Crystal, Space group, Case, Functional, Result, experimental value
cubic perovskite barium metatitanate, -, under biaxial strain of -1.6% in the (001) plane, GW (G0W0@PBE), calculated E_g^dir 3.183 eV, "unstrained BaTiO3 (Pm-3m): band gap = 3.41 eV (thermal gap from high-temperature equilibrium conductivity (above 600 C), conductivity minimum vs PO2)"
C18H12N6NiS4, P-1, at 2 GPa, DFT-LDA, calculated E_g^dir 1.016 eV, -
monoclinic SnSO3, P21/m, -, HSE06@PBE, calculated E_g^dir 3.928 eV, -
PbCd4Se5, Imm2, -4.5% uniaxial strain along [001], HSE, calculated E_g^dir 2.208 eV; energy relative to the unstrained structure 3.805 meV per atom; uniaxial normal stress (compression negative) -0.713 GPa, -
K5AuO2Se, P4/mmm, -, evGW0@r2SCAN, calculated E_g^dir 3.177 eV, -
monoclinic HfSn3S6Se2, C2, -, HSE, calculated E_g^dir 1.026 eV, -
tetragonal FrK2NbO4, I-42m, +3% [110]/[001] shear strain, SCAN, calculated E_g^dir 4.092 eV, -
orthorhombic Cu2CdSiS4, Pmn21, -, GGA-PBEsol, calculated E_g^dir 1.079 eV, band gap = 2.45 eV (orthorhombic)
orthorhombic Nb2MoO8, Cmm2, under biaxial strain of +2% in the (001) plane, HSE, calculated E_g^dir 2.894 eV; average in-plane stress (σ_xx + σ_yy)/2 (tensile > 0) 9.693 GPa, -
hexagonal platinum disulphide, P63mc, in the PbS2 lattice, HSE, calculated E_g^dir 1.530 eV; directionally averaged hole effective mass (harmonic mean) 0.984 m_0, -
rhombohedral BaLaPSe, R3m, -, r²SCAN, calculated E_g^dir 1.288 eV, -
trigonal Sn2PtS3Se3, P3m1, at p = 1.5 GPa, CAM-B3LYP, calculated E_g^dir 4.441 eV, -
monoclinic GeH3BCl5NSi, P21/m, at p = 1 GPa, r2SCAN+D3(BJ), calculated E_g^dir 5.467 eV, -
Ga2Al4N3P3, Cm, +1% biaxial strain in the (100) plane, r²SCAN, calculated E_g^dir 0.820 eV, -
CsK3S2, P-4m2, -, HSE, calculated E_g^dir 3.099 eV; directionally averaged hole effective mass (harmonic mean) 2.189 m_0, -
triclinic C23H11F5O2S2, P-1, at p = 1 GPa, HSE06+D3(BJ), calculated E_g^dir 2.373 eV, -